DFT results

monoclinic B6N5As (Cm, monoclinic) | PBE+D3 | volume: 11.8 Å³ per atom
orthorhombic BaNiOSe (Cmcm, orthorhombic), -1% [100] uniaxial strain | GGA-PBE | longest distance from Se to its first shell of neighbours: 2.342 Å | mean transverse strain: 0.300 %
orthorhombic Li2NiCl4 (Cmmm, orthorhombic) | GGA-PBE | largest spin moment on one atom: 1.476 μB
rhombohedral KSbN2O8 (R-3, rhombohedral) | PET-OMat-S (machine-learned potential) | shear modulus (Hill average): 32.19 GPa | Young's modulus (Hill average): 76.91 GPa | elastic constant C11: 125.3 GPa | elastic constant C12: 25.84 GPa | elastic constant C13: 21.65 GPa | elastic constant C33: 41.41 GPa
MoTiSe3Te, sheet, on the lattice of ZrTiSe3Te | GGA-PBEsol | density of states within about 0.2 eV of the Fermi level: 0.695 states/eV per atom
anatase-type zirconium dioxide | r²SCAN (remark: without LO-TO splitting) | top optical phonon: 619 cm⁻¹ [experiment: ZrO2 (monoclinic, P21/c): highest zone-centre phonon = 757 cm⁻¹ (highest Raman-active mode, Raman spectroscopy)]
trigonal Hf4Al2CN (P-3m1, trigonal), under biaxial strain of -2.4% in the (0001) plane | PET-OMat-S (machine-learned potential) | energy relative to the unstrained cell: 17.13 meV/atom | mean in-plane stress, positive in tension: -7.452 GPa
tetragonal C3Si (P-4m2, tetragonal), biaxially strained by +2% in the (001) plane, cell otherwise fixed | GW (G₀W₀@PBE) | calculated band gap: 2.39 eV
orthorhombic LiInHf2O6 (Pmm2, orthorhombic) | PET-OMat-S (machine-learned potential) | volume: 14.5 Å³ per atom
tetragonal PdFeCo3Ni3 (P4mm, tetragonal) | PET-OMat-S (machine-learned potential) | elastic constant C44: 108.1 GPa | Poisson's ratio (Hill average): 0.313 | longitudinal speed of sound in a polycrystal: 5.566 km/s | transverse speed of sound in a polycrystal: 2.903 km/s | elastic Debye temperature: 427.9 K
orthorhombic GeSi5 (Imm2, orthorhombic), shear strain of +1.2% between the [100] and [001] directions | r²SCAN (remark: doubtful) | mean electron mass: 0.27 electron masses
titanium ditelluride, 2D form | GGA-PBE | work function: 4.85 eV